DFT results

According to HSE06 hybrid DFT, triclinic SnW₃(PO₄)₆ [#1] has a magnitude of the largest W magnetic moment within atomic spheres of 0.91 μ_B.
According to r2SCAN meta-GGA, cubic VNiRuGa [#216] has a ratio of absorption cross-section to particle volume for a small sphere suspended in water at wavelengths of 400 to 700 nm of 7.6 μm²/μm³ and a ratio of absorption cross-section to particle volume for a small sphere suspended in water at wavelengths of 700 to 1350 nm of 3.6 μm²/μm³.